Computed values

formula & case & method & remark & result \\
\hline
a Si dangling bond (backed by two O and one Si) near the interface of SiO2 on Si0.75Ge0.25(110) strained to Si & 1.4 Å into the amorphous SiO2 from interface 1, total charge 0, reaction: Si• + NH3 → Si-NH2 + H & r2SCAN + transition-state theory with a kT/h prefactor & one path at one site in one model; the released atom ends up bonded, not free; an end point may not be fully relaxed; more than one step, with one saddle converged; not checked against measurements & log10 k$_{f}$ (k$_{f}$ in s⁻¹, ZPE-corrected) at 125 °C 10.8; log10 k$_{f}$ (k$_{f}$ in s⁻¹, ZPE-corrected) at 400 °C 11.9 \\
oxygen vacancy (V_O) in the vicinity of the GeO$_{2}$/Ge(001) interface & 0.6 Å into the amorphous GeO2 from interface 1, total charge 0, reaction: Ge-Ge + H2O → Ge-OH + H-Ge & r2SCAN+rVV10 + transition-state theory with a kT/h prefactor & one path at one site in one model; an end point may not be fully relaxed; may include a change elsewhere in the stack; the path dips below its start; not checked against measurements & log10 k$_{f}$ (k$_{f}$ in s⁻¹, ZPE-corrected) at 125 °C 6.5; log10 k$_{f}$ (k$_{f}$ in s⁻¹, ZPE-corrected) at 400 °C 9.4 \\
a Ga dangling bond (backed by three N) near the interface of SiO2 on the polar faces of Al0.25Ga0.75N & 0.6 Å into the Al0.25Ga0.75N from interface 1, the metal face, (0001), of Al0.25Ga0.75N against SiO2, total charge 0, reaction: Ga• + H2 → Ga-H + H & HISS + transition-state theory with a kT/h prefactor & one path at one site in one model; the H2 is bound to the site; the released atom ends up bonded, not free; not checked against measurements & log10 k$_{f}$ (k$_{f}$ in s⁻¹, ZPE-corrected) at 125 °C -2.4; log10 k$_{f}$ (k$_{f}$ in s⁻¹, ZPE-corrected) at 400 °C 4.1; zero-point-corrected log10 of the reverse reaction rate in s⁻¹ at 125 °C -0.7; zero-point-corrected log10 of the reverse reaction rate in s⁻¹ at 400 °C 5.1 \\
near-interface Ga dangling bond with three N back-bonds at Si$_{3}$N$_{4}$ on both polar faces of GaN & 0.6 Å into the GaN from interface 1, the Ga face, (0001), of GaN against Si3N4, total charge +1, reaction: Ga-H + H on an anion → bare Ga + H2 & HISS + transition-state theory with a kT/h prefactor & one path at one site in one model; not checked against measurements & log10 k$_{f}$ (k$_{f}$ in s⁻¹, ZPE-corrected) at 125 °C -3.9; log10 k$_{f}$ (k$_{f}$ in s⁻¹, ZPE-corrected) at 400 °C 3.2; zero-point-corrected log10 of the reverse reaction rate in s⁻¹ at 125 °C 7.4; zero-point-corrected log10 of the reverse reaction rate in s⁻¹ at 400 °C 9.9 \\
Si dangling-bond defect backed by Ge, O and Si, one each, near the interface of HfO$_{2}$/SiO$_{2}$ on Si$_{0.75}$Ge$_{0.25}$(001) strained to Si & 0.6 Å into the Si0.75Ge0.25 from interface 1, the upper (001) face of Si0.75Ge0.25 against SiO2, total charge 0, reaction: Si-H + HCl → Si-Cl + H2 & HISS + transition-state theory with a kT/h prefactor & one path at one site in one model; not checked against measurements & log10 k$_{f}$ (k$_{f}$ in s⁻¹, ZPE-corrected) at 125 °C -21.4; log10 k$_{f}$ (k$_{f}$ in s⁻¹, ZPE-corrected) at 400 °C -7.1; zero-point-corrected log10 of the reverse reaction rate in s⁻¹ at 125 °C -15.4; zero-point-corrected log10 of the reverse reaction rate in s⁻¹ at 400 °C -3.6 \\
Si dangling bond with two N and one O back bonds near the Si(001)/Si$_{2}$N$_{2}$O interface & 3.5 Å into the amorphous Si2N2O from interface 1, total charge 0, reaction: Si-H + H′2 → Si-H′ + HH′ & HSE06 + transition-state theory with a kT/h prefactor & one path at one site in one model; not checked against measurements & log10 k$_{f}$ (k$_{f}$ in s⁻¹, ZPE-corrected) at 125 °C -11.9; log10 k$_{f}$ (k$_{f}$ in s⁻¹, ZPE-corrected) at 400 °C -1.5; zero-point-corrected log10 of the reverse reaction rate in s⁻¹ at 125 °C -19.8; zero-point-corrected log10 of the reverse reaction rate in s⁻¹ at 400 °C -6.2 \\
defect-free O site near the all-amorphous interface of Al$_{2}$O$_{3}$ on InGa$_{3}$Zn$_{2}$O$_{8}$ & 5.1 Å into the amorphous Al2O3 from interface 2, total charge +1, reaction: O-H → H on another O, sought towards the channel's middle & HSE06 + transition-state theory with a kT/h prefactor & one path at one site in one model; not checked against measurements & log10 k$_{f}$ (k$_{f}$ in s⁻¹, ZPE-corrected) at 125 °C 7.9; log10 k$_{f}$ (k$_{f}$ in s⁻¹, ZPE-corrected) at 400 °C 10.2; zero-point-corrected log10 of the reverse reaction rate in s⁻¹ at 125 °C -8.4; zero-point-corrected log10 of the reverse reaction rate in s⁻¹ at 400 °C 0.5 \\
a Ge dangling bond (backed by two Si and one Ge) near the interface of SiO2 on relaxed Si0.5Ge0.5(001) & 0.9 Å into the Si0.5Ge0.5 from interface 1, total charge 0, reaction: Ge• + H2 → Ge-H + H & HISS + transition-state theory with a kT/h prefactor & one path at one site in one model; the released atom ends up bonded, not free; the same calculation in HSE06 missed its lab check & log10 k$_{f}$ (k$_{f}$ in s⁻¹, ZPE-corrected) at 125 °C -2.6; log10 k$_{f}$ (k$_{f}$ in s⁻¹, ZPE-corrected) at 400 °C 4.0; zero-point-corrected log10 of the reverse reaction rate in s⁻¹ at 125 °C -0.6; zero-point-corrected log10 of the reverse reaction rate in s⁻¹ at 400 °C 5.1 \\
an N vacancy near the interface of Al2O3 on GaN(0001) & 0.9 Å into the GaN from interface 2, the N face, (000-1), of GaN against Al2O3, total charge +2, reaction: H in the N vacancy → the vacancy + H on a nearby anion & r2SCAN + transition-state theory with a kT/h prefactor & one path at one site in one model; not checked against measurements & log10 k$_{f}$ (k$_{f}$ in s⁻¹, ZPE-corrected) at 125 °C -12.2; log10 k$_{f}$ (k$_{f}$ in s⁻¹, ZPE-corrected) at 400 °C -1.7 \\
O vacancy near the interface of amorphous Al$_{2}$O$_{3}$ on bixbyite In$_{2}$O$_{3}$(001) & 5.2 Å into the amorphous Al2O3 from interface 1, total charge 0, reaction: the O vacancy + H2 → 2 H on its cations & HISS + transition-state theory with a kT/h prefactor & one path at one site in one model; not checked against measurements & log10 k$_{f}$ (k$_{f}$ in s⁻¹, ZPE-corrected) at 125 °C 3.3; log10 k$_{f}$ (k$_{f}$ in s⁻¹, ZPE-corrected) at 400 °C 7.5; zero-point-corrected log10 of the reverse reaction rate in s⁻¹ at 125 °C -17.5; zero-point-corrected log10 of the reverse reaction rate in s⁻¹ at 400 °C -4.9 \\
normal Si-Si bond near the interface between nitrided SiO$_{2}$ and Si(001) & 1.2 Å into the Si from interface 1, total charge 0, reaction: Si-Si + HCl → Si-Cl + H-Si & RPBE + transition-state theory with a kT/h prefactor & one path at one site in one model; a route with other bond changes is lower; more than one step, with one saddle converged; not checked against measurements & log10 k$_{f}$ (k$_{f}$ in s⁻¹, ZPE-corrected) at 125 °C -11.0; log10 k$_{f}$ (k$_{f}$ in s⁻¹, ZPE-corrected) at 400 °C -1.0; zero-point-corrected log10 of the reverse reaction rate in s⁻¹ at 125 °C -5.1; zero-point-corrected log10 of the reverse reaction rate in s⁻¹ at 400 °C 2.5 \\
a Ga dangling bond (backed by two As and one O) near the interface of Al2O3 on cation-terminated In0.5Ga0.5As(001) & 0.5 Å into the In0.5Ga0.5As from interface 1, the upper cation-terminated (001) face of In0.5Ga0.5As against Al2O3, total charge 0, reaction: Ga• + H2 → Ga-H + H & r2SCAN + transition-state theory with a kT/h prefactor & one path at one site in one model; the released atom ends up bonded, not free; not checked against measurements & log10 k$_{f}$ (k$_{f}$ in s⁻¹, ZPE-corrected) at 125 °C 2.8; log10 k$_{f}$ (k$_{f}$ in s⁻¹, ZPE-corrected) at 400 °C 7.1 \\
O vacancy near the amorphous HfO$_{2}$/amorphous InGaZn$_{4}$O$_{7}$ interface & 1.0 Å into the amorphous HfO2 from interface 1, total charge +2, reaction: H in the O vacancy + H on a nearby anion → the vacancy + H2 & HSE06 + transition-state theory with a kT/h prefactor & one path at one site in one model; an end point may not be fully relaxed; not checked against measurements & log10 k$_{f}$ (k$_{f}$ in s⁻¹, ZPE-corrected) at 125 °C 9.2; log10 k$_{f}$ (k$_{f}$ in s⁻¹, ZPE-corrected) at 400 °C 10.9 \\
Si_2O≡Si dangling bond near the Si(001)/HfSiO$_{4}$ interface & 0.6 Å into the Si from interface 2, the lower (001) face of Si against HfSiO4, total charge 0, reaction: Si-H → bare Si + H in a nearby bond & RPBE + transition-state theory with a kT/h prefactor & one path at one site in one model; the same calculation in HSE06 missed its lab check & log10 k$_{f}$ (k$_{f}$ in s⁻¹, ZPE-corrected) at 125 °C -18.5; log10 k$_{f}$ (k$_{f}$ in s⁻¹, ZPE-corrected) at 400 °C -5.4 \\
O vacancy near the amorphous HfO$_{2}$/amorphous InGa$_{3}$Zn$_{2}$O$_{8}$ interface & 5.8 Å into the amorphous HfO2 from interface 1, total charge +2, reaction: H in the O vacancy + H on a nearby anion → the vacancy + H2 & HISS + transition-state theory with a kT/h prefactor & one path at one site in one model; not checked against measurements & log10 k$_{f}$ (k$_{f}$ in s⁻¹, ZPE-corrected) at 125 °C 3.6; log10 k$_{f}$ (k$_{f}$ in s⁻¹, ZPE-corrected) at 400 °C 7.7; zero-point-corrected log10 of the reverse reaction rate in s⁻¹ at 125 °C 8.5; zero-point-corrected log10 of the reverse reaction rate in s⁻¹ at 400 °C 10.5 \\
near-interface Ga dangling bond with three N back-bonds at SiO$_{2}$ on both polar faces of GaN & 0.7 Å into the GaN from interface 1, the Ga face, (0001), of GaN against SiO2, total charge +1, reaction: Ga-H + H on an anion → bare Ga + H2 & r2SCAN + transition-state theory with a kT/h prefactor & one path at one site in one model; not checked against measurements & log10 k$_{f}$ (k$_{f}$ in s⁻¹, ZPE-corrected) at 125 °C 9.9; log10 k$_{f}$ (k$_{f}$ in s⁻¹, ZPE-corrected) at 400 °C 11.4 \\